First-principles data

a mean-field microkinetic model on optB88-vdW//rev-vdW-DF2 (worse than guessing on published processes) predicts that thermal ALD of Rh on Rh(111) from Rh(MeCp)(chd), then NH3, then H2 (doses: 10 Pa for 2 s then 100 Pa for 10 s then 100 Pa for 10 s, with 5 s purges, chd: 1,3-cyclohexadiene) (remark: this model missed its lab check; the model has no sink for the precursor's carbon, so any that stays limits growth; self-limited growth) has a net number of Rh atoms deposited per unit area per cycle at 400 °C of 1.9 atoms/nm².